Computed values

With HSE06+D3(BJ), we obtain for In$_2$AlGaP$_3$As [Pm, #6] (remark: doubtful: it includes the strain energy of another functional's geometry) an alloy formation enthalpy from the R3m parent compounds In$_2$Ga$_2$P$_3$As and In$_2$Al$_2$P$_3$As of 0.616 meV atom⁻¹.